Computed values

Formula	Symmetry	Case	Functional	Remark	Result	measured
In3B2N5	R3m	-	DFT-PBE	-	energy of formation 0.3 eV/atom	-
Sn3C	P3m1, #156	-	DFT-PBE	-	volume 24 Å³/atom	-
BGaAl2Sb4	Cm, #8	-	DFT-r2SCAN	-	energy of formation 0.0 eV/atom	-
Mn3SnN	P-4m2, #115	-	DFT-HSE06	-	calculated band gap 0.0 eV	-
NiPS3	C2/m	+0.5% biaxial strain in the (001) plane	DFT (LDA)	-	calculated smallest direct gap 0.518 eV	unstrained NiPS3 (monoclinic, C2/m): optical gap = 1.6 eV
MnPt6Ni5	P4/mmm	+2% biaxial strain in the (001) plane	DFT-PBE	-	strain normal to the (001) plane -2.690 %	-
Ti4CN3	Pmmm, #47	-1% isotropic strain within the (010) plane	DFT (LDA)	-	lattice constant a 2.942 Å; lattice constant b 4.207 Å; lattice constant c 5.888 Å; density 5.594 g/cm³; mean distance to the nearest neighbour 2.077 Å; shortest distance from C to its first shell of neighbours 2.075 Å	-
orthorhombic tridymite (SiO2)	C2221, #20	+3% isotropic strain within the (100) plane	HSE06@PBE	-	calculated band gap 7.1 eV	unstrained SiO2 (quartz, P3121): band gap = 9.0 eV (approximate)
La2TiMnO6	Fm-3m	-	MS2	-	net moment 0.1 μB/atom	-
KNaH2Te2	Pm, #6	-	HSE06@PBE	-	calculated smallest direct gap 2.907 eV	-
PbRe2O6	R-3m, #166	ε_[0001] = +2.4%, uniaxial	DFT-PBEsol	doubtful	density of states within about 0.4 eV of the Fermi level 0.412 states/eV per atom	-
TiVO4	I-4m2, #119	ε_[001] = -1.2%, uniaxial	DFT-PBE	-	mean transverse strain 0.332 %	-
Mn2Fe2CoNi3	P4mm, #99	-	DFT-PBE	doubtful	density of states within about 0.2 eV of the Fermi level 1.888 states/eV per atom; spin polarisation near the Fermi level -4.54 %; largest spin moment on one atom 1.397 μB	-
PtAl4	C2/m, #12	pressure: 10 GPa	DFT (LDA)	-	lattice constant a 8.713 Å; lattice constant b 2.820 Å; lattice constant c 6.478 Å; density 7.203 g/cm³; mean distance to the nearest neighbour 2.597 Å	-
NdNi8SiP4	Pmmn	-	DFT-PBE	-	lattice constant a 3.635 Å; lattice constant b 10.34 Å; lattice constant c 9.457 Å	-
MgH2	P42/mnm	at 16 GPa	PET-MAD-S 1.6 (machine-learned potential)	-	lowest optical phonon at the zone centre (negative if imaginary) -353.3 cm⁻¹	-